Computed values

When MgHg6Te7 [R3m] is calculated with HISS, the calculated minimum vertical band gap is 0.494 eV and the directional harmonic mean hole mass ⟨1/mh*⟩⁻¹ is 0.104 m₀.
When Ti3W3Al2C4 [P3m1] is calculated with GAM, the D(E) averaged from about 0.4 eV below to about 0.4 eV above EF is 0.376 states/eV per atom.
We ran r2SCAN on Ca2PtAu [Amm2] and found that its cell volume per atom is 23.9 Å3/atom.
When Al5As3Sb2 [R3m] is calculated with PET-MAD-S 1.6+D3(BJ) (machine-learned potential), the lowest optical phonon frequency at Γ (imaginary shown as negative) is 41.38 cm^-1.
When Na3ClBr2 [P-3m1] (under 0.5 GPa pressure) is calculated with PBEsol, the low-frequency dielectric constant is 6.1.
When BaCaPtAl [R3m] is calculated with SevenNet-l3i5 (machine-learned potential), the cell volume per atom is 34.6 Å3/atom.
When ThCl4 [I41/amd] is calculated with r2SCAN, the lattice parameter a is 8.541 angstrom, the c-axis lattice parameter is 7.600 angstrom, the calculated density is 4.479 g/cm³, the mean nearest-neighbour distance is 2.731 angstrom and the mean nearest-neighbour (NN) distance of thorium for a coordination number of 8 is 2.830 angstrom. Measurements on ThCl4 (I41/amd) find a = 8.473, c = 7.468 Å (tetragonal) and a density of 4.59 g/cm³ (tetragonal).
When YZn2Ge [P4/mmm] (+2.4% biaxial strain in the (001) plane, other dimensions held) is calculated with WC, the D(E) averaged from about 0.2 eV below to about 0.2 eV above EF is 0.321 states/eV per atom and the average electron speed at the Fermi level is 8.523 10⁵ m/s.
We ran r2SCAN on YPdGe2 [R-3m] and found that its D(E) averaged from about 0.2 eV below to about 0.2 eV above EF is 0.326 states/eV per atom, its average electron speed at the Fermi level is 6.241 10⁵ m/s, its Drude plasma energy ħω_p averaged over directions is 4.351 eV, its Drude plasma frequency for light polarized in the basal plane is 4.256 eV, its c-axis Drude plasma frequency is 4.534 eV and its orientation-averaged ρλ product is 19.81 10⁻¹⁶ Ω m².
We ran PBE0 on SnSi7 [I-42m] (under 1 GPa pressure) and found that its calculated E_gap is 1.60 eV.
We ran r2SCAN on Nb4Mn [I4/m] (+3% biaxial strain in the (001) plane) (remark: without LO-TO splitting) and found that its top zone-centre optical mode is 239 cm^-1.
We ran r²SCAN+D3(BJ) on Sn2PtS3Se3 [P3m1] and found that its lattice parameter a is 3.702 angstrom, its c-axis lattice parameter is 17.44 angstrom, its calculated density is 6.142 g/cm³ and its mean nearest-neighbour distance is 2.562 angstrom.
We ran HSE06 on Hf2Ru [P4/mmm] and found that its D(E) averaged from about 0.2 eV below to about 0.2 eV above EF is 0.573 states/eV per atom.
When ScGe2 [Cmcm] (-1% biaxial strain in the (001) plane) is calculated with HSE06, the lowest optical phonon frequency at Γ (imaginary shown as negative) is 89.36 cm^-1.
When Sr4As2BrI [R-3m] is calculated with PBEsol, the directional harmonic mean hole mass ⟨1/mh*⟩⁻¹ is 0.557 m₀, the Hill shear modulus is 18.35 GPa, the VRH-averaged elastic modulus E is 45.71 GPa, the elastic constant C11 is 60.66 GPa and the elastic constant C12 is 18.01 GPa.
We ran HSE06 on Sc2TiN [Immm] (remark: without LO-TO splitting) and found that its top zone-centre optical mode is 553 cm^-1.